With LAK, we obtain for orthorhombic PtPd3Ni2Si3 (Amm2) (uniaxial [001] strain of +2%) a DOS near E_F (about ±0.2 eV) of 0.198 states/eV per atom.
With PBEsol+D3(BJ), we obtain for InBAs2 (P-4m2) (+4.5% biaxial strain in the (001) plane) a DOS near E_F (about ±0.2 eV) of 0.041 states/eV per atom, an elastic strain energy of 29.67 meV/atom and a mean in-plane normal stress in the tension-positive convention of 5.184 GPa.
With DFT-PBEsol, we obtain for trigonal V2Si3C5 (P3m1) (keeping the W2Si3C5 lattice) a DOS near E_F (about ±0.2 eV) of 0.418 states/eV per atom, a DOS spin polarization near E_F of 14.08 % and a largest atomic spin magnetic moment of 0.445 Bohr magnetons.
Calculations on bcc Nb with DFT-PBEsol yield a DOS near E_F (about ±0.2 eV) of 1.544 states/eV per atom and an average band velocity magnitude at E_F of 5.535 10⁵ m/s.
Calculations on trigonal AuCuSn2 (P-3m1) ((0001) plane strained biaxially by -0.8%) with DFT-PBE yield a DOS near E_F (about ±0.2 eV) of 0.338 states/eV per atom, an average band velocity magnitude at E_F of 11.07 10⁵ m/s, an elastic strain energy of 1.307 meV/atom and a mean in-plane normal stress in the tension-positive convention of -1.150 GPa.
With PBE+D3(BJ), we obtain for trigonal TaWSe2S2 (P3m1) a DOS near E_F (about ±0.2 eV) of 0.428 states/eV per atom.
With DFT-PBEsol, we obtain for orthorhombic TiSnSe4 (Cmmm) a DOS near E_F (about ±0.2 eV) of 0.314 states/eV per atom.
With vdW-DF-cx, we obtain for trigonal MnFeCo (P3m1) (uniaxial [11-20] strain of +0.8%) a DOS near E_F (about ±0.2 eV) of 1.401 states/eV per atom, an average band velocity magnitude at E_F of 2.867 10⁵ m/s, a DOS spin polarization near E_F of -2.30 % and a largest atomic spin magnetic moment of 0.663 Bohr magnetons.